DFT results

Compound & Space group & Functional & Remark & Result \\
\hline
AgAu3Bi4O8 & R-3m & DFT-PBEsol & - & bulk modulus K 103 GPa \\
tetragonal VMoPd8 & P4/m & AM05 & doubtful: it includes the strain energy of another functional's geometry & formation energy -0.17 eV atom⁻¹ \\